[HSE] Mg8Ag2In in Imm2, (010) slab, 21.3 Å thick film: near-Fermi-level density of states (DOS, window half-width ≈ 0.2 eV) = 0.317 states/eV per atom